Simulation summary

Compound  System  Method  Remark  Result
beta-Ga2O3  O–Ti defect pair (O_{i}–Ti_{Ga}), in its lowest form at each charge  HSE06  the pair may not be bound; the supercell may bias an open shell's anisotropy; it may have changed its form; not checked against measurements  ε(+2/+1) − E_VBM at +2% biaxial (001) strain 0.596 eV
hydroxylated α-Al2O3(0001), with 15.3 bridging OH per nm²  band of the O-H stretch of OH bonded to two Al (the lower in wavenumber of 2 such; one mode per cell) at the reacting site after the step O-H* + O-HfCl3* → (O)2HfCl2* + HCl (earlier: HfCl4 binds at O-H and loses Cl as HCl), 1.4 nm² cell  r2SCAN+rVV10  the product may have lower forms  average length of the stretching bonds 0.963 Å; Cartesian IFC between the bonded atoms in the bond direction 48.8 eV/Å²